With HSE, we obtain for a sheet of Cr2ICl2Br3 an electron affinity of 4.5 eV.

With GGA-PBE, we obtain for the (100) surface of Cs2CuNbSe4 [Fddd] (5.7 Å film) an ionization energy of 3.8 eV.

With GGA-PBE, we obtain for a MoTaN<sub>2</sub>(10-10) slab [P-3m1] (slab thickness = 5.0 Å) a surface energy of 1.8 J/m2.

With PET-OMat-S+D3(BJ) (machine-learned potential), we obtain for Bi2Sb2S3Te3 [Cm] a formation energy of -0.3 eV/atom.

With LDA, we obtain for the (100) surface of NiCu2 [C2/m] (3.8 Å film) a work function of 4.9 eV.

Calculations on a Zr<sub>5</sub>C<sub>2</sub>N<sub>3</sub>(100) slab [C2/m] (slab thickness = 3.6 Å) with r²SCAN (remark: doubtful: it includes the strain energy of another functional's geometry) yield a surface energy of 2.0 J/m2.

With rSCAN, we obtain for PdTiZr<sub>2</sub>Si<sub>4</sub> [Pm] a formation energy of -0.7 eV/atom.

Calculations on an AuCu3-type In<sub>3</sub>Y(111) slab (slab thickness = 5.3 Å) with PET-MAD-S 1.6 (machine-learned potential) yield a surface energy of 0.8 J/m2.